First-principles data

AlGaScY2N5 (Cm) (ε_[100] = -0.75%, uniaxial) was studied in PET-OMAD-S (machine-learned potential), where its strain energy per atom equals 0.647 meV per atom and its uniaxial stress (tension positive) equals -2.248 GPa.